1. clean (-111)-oriented monoclinic HfO2 surface, surface Hf atom (bonded to 6 O, and to C of the adsorbate; 1.3 Å below the adsorbate-free surface's top heavy atom) beside intact adsorbed hexafluorobutadiene, 0.76 nm⁻² coverage: HSE06 ΔSCF on r²SCAN+rVV10 geometries (remark: its lab check passed, but had no case like this; its calibration, in a metal, may not carry over; at best metastable, as a reacted form is lower; less sure for a transition metal in a compound) core-level Hf 4f7/2 binding energy (from the vacuum level of the adsorbate-free surface, calibrated to one measured line) 21.22 eV